Simulation summary

crystal & symmetry & system & theory & density of states within about 0.2 eV of the Fermi level [states/eV per atom] & energy relative to the unstrained cell [meV/atom] & uniaxial stress, positive in tension [GPa] \\
\hline
Au-Cu-Sn compound AuCuSn$_2$ & Pnnm & +2% axial strain in the [001] direction & PBE & 0.333 & 1.510 & 1.326 \\